DFT results

LDA run on CdZn5O6 in Cm finished: atomic volume = 12.1 Å^3/atom
EAM (force field) run on NiAgPt2 in P4/mmm finished: atomic volume = 14.1 Å^3/atom
PBE run on Sc2TiSiO7 in Cm, -3.6% biaxial strain in the (001) plane finished: a = 6.233 Å, length of lattice vector b = 8.456 Å, lattice parameter c = 5.167 Å, density = 3.447 g/cm^3, mean NN distance = 1.778 Å, shortest O–neighbor distance in the first coordination shell = 1.618 Å
PET-OMat-S (machine-learned potential) run on HfZr6VN8 in P2/m finished: formation energy per atom = -1.70 eV/atom
PBEsol run on InAlSb2 in R3m, -3% uniaxial strain along [0001], other dimensions held finished: harmonic average of the effective mass of holes over crystal directions = 0.069 m_e
r²SCAN run on In4Al2As5Sb in Cm, +2% biaxial strain in the (100) plane, other dimensions held finished: mean NN distance = 2.568 Å, shortest As–neighbor distance in the first coordination shell = 2.462 Å, largest As–ligand distance in the first coordination shell = 2.700 Å
LDA run on Mg2C in Fm-3m, -3.6% uniaxial strain along [001] finished: harmonic average of the effective mass of holes over crystal directions = 0.427 m_e, energy relative to the unstrained structure = 16.70 meV per atom, longitudinal stress in uniaxial tension (+) or compression (−) = -11.69 GPa
LDA run on MgZnO2 in R-3m finished: static dielectric constant = 15.0